DFT results

Task: estimate the DFT (PBEsol) result for NaCd₂InS₄ [Cm].
Answer: median energy of optical excitations 5.440 eV

Task: estimate the DFT (PBEsol) result for Mg₂InSbO₆ [R3] (ε_[0001] = +2%, uniaxial).
Answer: median energy of optical excitations 8.478 eV, energy relative to the unstrained structure 2.677 meV/atom and uniaxial stress σ (positive in tension) 4.072 GPa

Q: What does GAM give for CsMg₃ZnPAs₂ [Pmm2] ((010) biaxial strain, ε∥ = -1.5%, ε⊥ = 0)?
A: The median energy of optical excitations is 3.888 eV, the energy relative to the unstrained structure is 3.091 meV/atom and the average in-plane stress (σxx + σyy)/2 (tensile > 0) is -1.180 GPa.

Task: estimate the DFT (PBEsol) result for sodium oxide [Pnma].
Answer: median energy of optical excitations 6.100 eV

Q: What does DFT (PBEsol) give for Al₃GaNPAs₂ [Cm]?
A: The median energy of optical excitations is 4.333 eV.

Q: What does r2SCAN meta-GGA give for Pb₄GeS₅ [I4]?
A: The median energy of optical excitations is 3.253 eV.

Task: estimate the MGGAC result for cation-ordered rock-salt lithium orthoniobate.
Answer: median energy of optical excitations 9.456 eV

Q: What does DFT (PBEsol) give for Cs2AlGaC4O12 [P-1] (+1% uniaxial strain along [100])?
A: The median energy of optical excitations is 11.99 eV, the energy relative to the unstrained structure is 0.426 meV/atom and the uniaxial stress σ (positive in tension) is 1.212 GPa.

Task: estimate the r2SCAN meta-GGA result for CuAu-ordered copper indium sulfide (ε_biax = +0.8% in the (001) plane).
Answer: median energy of optical excitations 4.456 eV, energy relative to the unstrained structure 0.610 meV/atom and average in-plane stress (σxx + σyy)/2 (tensile > 0) 0.626 GPa

Q: What does DFT (PBEsol) give for zinc-blende boron nitride (+2.4% [110]/[001] shear strain)?
A: The median energy of optical excitations is 12.16 eV, the energy relative to the unstrained structure is 4.820 meV/atom and the shearing stress (τ) is 10.96 GPa.

Q: What does DFT (PBEsol) give for CuNbO₃ [R-3]?
A: The median energy of optical excitations is 2.509 eV.

Q: What does OFR2 give for Sr₂Ca₂Bi₂Se [I4/mmm] (at 2 gigapascals)?
A: The median energy of optical excitations is 2.933 eV.

Task: estimate the AM05 result for AuBSe2 [I-42d].
Answer: median energy of optical excitations 3.576 eV

Task: estimate the r2SCAN meta-GGA result for Zn₅CdGeO₈ [Immm].
Answer: median energy of optical excitations 8.784 eV

Q: What does TPSS give for germanium dioxide [Pbca] (lattice parameters set to TiO₂ values)?
A: The median energy of optical excitations is 8.322 eV.

Q: What does DFT (PBEsol) give for MgCdTe2 [Amm2] (+1% uniaxial strain along [010])?
A: The median energy of optical excitations is 4.403 eV, the energy relative to the unstrained structure is 0.205 meV/atom and the uniaxial stress σ (positive in tension) is 0.234 GPa.

Q: What does mTASK give for KNiO6I [P312]?
A: The median energy of optical excitations is 4.797 eV.

Task: estimate the DFT (PBEsol) result for YInTa2O8 [P2] (on the lattice of LaYTa2O8).
Answer: median energy of optical excitations 7.374 eV

Q: What does MS0 give for Ga₈P₄As₃Sb [P3m1]?
A: The median energy of optical excitations is 4.385 eV.

Q: What does r2SCAN meta-GGA give for Cs₂TiF₂Br₄ [C2/m]?
A: The median energy of optical excitations is 8.254 eV.

Task: estimate the DFT (PBEsol) result for CsRb₂Au₃Sb₂ [R-3m] (lattice parameters set to CsK₂Au₃Sb₂ values).
Answer: median energy of optical excitations 2.587 eV

Task: estimate the r2SCAN meta-GGA result for Fr₂TeCl₆ [Fm-3m] ((110) biaxial strain, ε∥ = +2.4%, ε⊥ = 0).
Answer: median energy of optical excitations 7.210 eV, energy relative to the unstrained structure 2.032 meV/atom and average in-plane stress (σxx + σyy)/2 (tensile > 0) 0.542 GPa

Q: What does r2SCAN meta-GGA give for MgGa₂Te₄ [I422]?
A: The median energy of optical excitations is 3.242 eV.

Q: What does r2SCAN meta-GGA give for Sr2SnCl8 [C2/m]?
A: The median energy of optical excitations is 9.301 eV.